Calculated properties

- HfF4 in amorphous form, reaction Hf(CH3)* + F* + Al(CH3)3(g) → Hf(CH3)2* + AlF(CH3)2(g) at a top Hf atom (originally bonded to 6 F), surface unit cell of 1.39 nm²: HSE06-D3(BJ)//r²SCAN+rVV10 (remark: not checked against measurements; one site of one small amorphous model) reaction energy of the ligand's uptake 0.21 eV
- amorphous SiO2 with 4.1 F per nm², reaction Si* + F* + SiI4(g) → SiI* + SiFI3(g) at a top Si atom (originally bonded to 3 O and 1 F), 1.45 nm² cell: RPBE//r²SCAN+rVV10 (remark: not checked against measurements; one patch of a glass that a learned potential made) reaction energy of the ligand's uptake 0.25 eV
- α-AlF3(01-12) at its fivefold site, reaction AlI2* + F* + HI(g) → AlI3* + HF(g) at a top Al atom (originally bonded to 5 F), 1.92 nm² cell: ωB97M-V//r²SCAN+rVV10 (remark: not checked against measurements; a state may be metastable) reaction energy of the ligand's uptake 1.67 eV
- MgF2(110) facet, reaction Mg* + F* + Hacac(g) → Mg(acac)* + HF(g) at a top Mg atom (originally bonded to 5 F), surface unit cell of 1.58 nm²: RPBE//r²SCAN+rVV10 (remark: not checked against measurements) reaction energy of the ligand's uptake 0.40 eV
- fluorinated β-Ga2O3(010) with 11.6 F/nm², reaction Ga* + DME(g) → Ga(DME)* (DME = 1,2-dimethoxyethane) at a top Ga atom (originally bonded to 3 F and 2 O), surface unit cell of 1.37 nm²: rev-vdW-DF2//r²SCAN+rVV10 (remark: not checked against measurements; the surface is metastable, as it has a lower form) reaction energy of the ligand's uptake -1.73 eV
- LiF(100), reaction Li* + F* + H(Me2amd)(g) → Li(Me2amd)* + HF(g) (Me2amd = N,N'-dimethylacetamidinate) at a top Li atom (originally bonded to 5 F), 1.18 nm² cell: ωB97M-V//r²SCAN+rVV10 (remark: not checked against measurements) reaction energy of the ligand's uptake 2.14 eV
- ZrF4(-111) in the β phase, reaction Zr(py)* + pyridine(g) → Zr(py)2* (py = pyridine) at a top Zr atom (originally bonded to 6 F), surface unit cell of 1.80 nm²: HSE06-D3(BJ)//r²SCAN+rVV10 (remark: not checked against measurements; a state may be metastable) reaction energy of the ligand's uptake -1.03 eV
- bare (10-10) face of hexagonal wurtzite ZnO, reaction Zn(CH3COO)* + CH3COOH(g) → Zn(CH3COO)2* + H* (on O) at a top Zn atom (originally bonded to 3 O), surface unit cell of 1.34 nm²: RPBE//r²SCAN+rVV10 (remark: not checked against measurements; a state may be metastable) reaction energy of the ligand's uptake -0.64 eV
- CdF2(111) facet, reaction Cd* + F* + SiCl4(g) → CdCl* + SiFCl3(g) at a top Cd atom (originally bonded to 7 F), surface unit cell of 1.50 nm²: rev-vdW-DF2//r²SCAN+rVV10 (remark: not checked against measurements) reaction energy of the ligand's uptake -1.21 eV
- HfF4(100) with an extra HfF4 formula unit, reaction Hf(acac)3* + F* + Sn(acac)2(g) → Hf(acac)4* + SnF(acac)(g) at the added Hf atom (originally bonded to 6 F), surface unit cell of 1.52 nm²: HSE06-D3(BJ)//r²SCAN+rVV10 (remark: not checked against measurements; a state may be metastable; crowded by its periodic images) reaction energy of the ligand's uptake 0.55 eV
- GaF3 in amorphous form, reaction Ga* + F* + CH4(g) → Ga(CH3)* + HF(g) at a top Ga atom (originally bonded to 5 F), surface unit cell of 1.39 nm²: rev-vdW-DF2//r²SCAN+rVV10 (remark: not checked against measurements; one site of one small amorphous model) reaction energy of the ligand's uptake 0.26 eV
- fluorinated monoclinic HfO2(-111), with 18.3 F per nm², reaction Hf(NH2)* + F* + NH3(g) → Hf(NH2)2* + HF(g) at a top Hf atom (originally bonded to already come out onto the surface, 6.3 Å from its site, and has 6 F), in a rebuilt form of the surface, 1.31 nm² cell: ωB97M-V//r²SCAN+rVV10 (remark: not checked against measurements; the surface has many rebuilt forms, and lower ones may exist; the surface is metastable, as it has a lower form) reaction energy of the ligand's uptake 0.74 eV
- clean a-Al2O3, reaction Al(CF3COO)* + CF3COOH(g) → Al(CF3COO)2* + H* (on O) at a top Al atom (originally bonded to 3 O), surface unit cell of 1.11 nm²: ωB97M-V//r²SCAN+rVV10 (remark: not checked against measurements; one patch of a glass that a learned potential made) reaction energy of the ligand's uptake -3.12 eV
- LaF3(0001) facet, reaction La(acac)* + F* + Hacac(g) → La(acac)2* + HF(g) at a top La atom (originally bonded to 9 F), surface unit cell of 1.33 nm²: ωB97M-V//r²SCAN+rVV10 (remark: not checked against measurements; a state may be metastable) reaction energy of the ligand's uptake -0.02 eV
- NiCl2(10-14) with an extra NiCl2 formula unit, reaction Ni* + NH3(g) → Ni(NH3)* at the added Ni atom (originally bonded to 4 Cl), surface unit cell of 1.44 nm²: RPBE//r²SCAN+rVV10 (remark: not checked against measurements; its electronic state is in doubt) reaction energy of the ligand's uptake -0.97 eV
- fluorinated monoclinic ZrO2(-111), with 18.0 F per nm², reaction ZrH2* + F* + SiH4(g) → ZrH3* + SiH3F(g) at a top Zr atom (originally bonded to already come out onto the surface, 6.4 Å from its site, and has 6 F), in a rebuilt form of the surface, 1.33 nm² cell: HSE06-D3(BJ)//r²SCAN+rVV10 (remark: not checked against measurements; includes a rearrangement of the surface; the surface has many rebuilt forms, and lower ones may exist; the surface is metastable, as it has a lower form) reaction energy of the ligand's uptake 0.39 eV
- FeCl2(10-14) facet, reaction Fe* + Cl* + Hacac(g) → Fe(acac)* + HCl(g) at a top Fe atom (originally bonded to 5 Cl), surface unit cell of 1.50 nm²: HSE06-D3(BJ)//r²SCAN+rVV10 (remark: not checked against measurements) reaction energy of the ligand's uptake 0.15 eV
- ZnF2(110), reaction Zn(NMe2)* + F* + Ga(NMe2)3(g) → Zn(NMe2)2* + GaF(NMe2)2(g) at a top Zn atom (originally bonded to 5 F), 1.65 nm² cell: rev-vdW-DF2//r²SCAN+rVV10 (remark: not checked against measurements; a state may be metastable) reaction energy of the ligand's uptake -0.05 eV
- YF3(010) facet, reaction Y(NMe2)2* + F* + HNMe2(g) → Y(NMe2)3* + HF(g) at a top Y atom (originally bonded to 8 F), surface unit cell of 1.66 nm²: r²SCAN+rVV10 (remark: not checked against measurements; a state may be metastable) reaction energy of the ligand's uptake 3.40 eV
- CoCl2(10-14) facet, reaction Co(Me2amd)* + Cl* + H(Me2amd)(g) → Co(Me2amd)2* + HCl(g) (Me2amd = N,N'-dimethylacetamidinate) at a top Co atom (originally bonded to 5 Cl), surface unit cell of 1.49 nm²: rev-vdW-DF2//r²SCAN+rVV10 (remark: not checked against measurements; another spin state is close in energy; its electronic state is in doubt) reaction energy of the ligand's uptake 0.35 eV
- SrF2(111) facet, reaction Sr* + F* + C2H6(g) → Sr(C2H5)* + HF(g) at a top Sr atom (originally bonded to 7 F), surface unit cell of 1.29 nm²: RPBE//r²SCAN+rVV10 (remark: not checked against measurements) reaction energy of the ligand's uptake 3.54 eV
- 5-fold site on the ScF3(100) surface, reaction Sc* + TMEDA(g) → Sc(TMEDA)* (TMEDA = tetramethylethylenediamine) at a top Sc atom (originally bonded to 5 F), surface unit cell of 1.62 nm²: RPBE//r²SCAN+rVV10 (remark: not checked against measurements) reaction energy of the ligand's uptake 0.00 eV
- bare bixbyite Sc2O3(111) surface, reaction Sc* + Hacac(g) → Sc(acac)* + H* (on O) at a top Sc atom (originally bonded to 5 O), surface unit cell of 1.67 nm²: HSE06-D3(BJ)//r²SCAN+rVV10 (remark: not checked against measurements; a state may be metastable) reaction energy of the ligand's uptake -2.38 eV
- bare bixbyite Y2O3(111), reaction Y* + H(Me2amd)(g) → Y(Me2amd)* + H* (on O) (Me2amd = N,N'-dimethylacetamidinate) at a top Y atom (originally bonded to 5 O), 1.94 nm² cell: RPBE//r²SCAN+rVV10 (remark: not checked against measurements; a state may be metastable) reaction energy of the ligand's uptake -0.61 eV
- SnF4(001), reaction SnCl2* + F* + SiCl4(g) → SnCl3* + SiFCl3(g) at a top Sn atom (originally bonded to 6 F), 1.65 nm² cell: ωB97M-V//r²SCAN+rVV10 (remark: not checked against measurements; a state may be metastable) reaction energy of the ligand's uptake -0.04 eV
- fluorinated m-ZrO2(-111) with 18.0 F/nm², reaction Zr* + F* + SiH4(g) → ZrH* + SiH3F(g) at a top Zr atom (originally bonded to already come out onto the surface, 6.4 Å from its site, and has 6 F), rebuilt surface, 1.33 nm² simulation cell: HSE06-D3(BJ)//r²SCAN+rVV10 (remark: not checked against measurements; includes a rearrangement of the surface; the surface has many rebuilt forms, and lower ones may exist; the surface is metastable, as it has a lower form) reaction energy of the ligand's uptake 1.05 eV